First-principles data

Formula	Space group	System	Method	Result
MgLi2GeTe4	I-4	-	r2SCAN+rVV10	magnetic moment per atom 0.00 μ_B/atom
CrCaO4	I41/amd	-	r2SCAN, from the elastic constants	longitudinal sound velocity v_l (polycrystalline average) 6.18 km/s; v_t (polycrystal) 3.13 km/s; θ_D from the elastic constants C_ij 422 K
RhLaSi	P213	-	r2SCAN+rVV10	cell volume per atom 21.6 Å³/atom
Sn2ZnMgSr	P4/nmm	-	the bands' velocities (r2SCAN, with PBEsol's spin-orbit correction)	plasma frequency (r2SCAN, with any SOC correction) 4.23 eV
MoSc2O6	P321	element: O	r2SCAN, harmonic	1D u_rms(O) at 298 K (r2SCAN) 0.079 Å
Hf6N	P-31m	-	r2SCAN	cell volume per atom 19.6 Å³/atom
Ti2LiN	P63/mmc	-	r2SCAN, with independent particles	k_film(248 nm) 1.70; refractive index n of the film at 248 nm 1.69
UNa2O4	Pbam	-	DD-r2SCANH with spin-orbit coupling	energy by which the lowest direct gap exceeds the band gap with the DD-r2SCANH functional 0.03 eV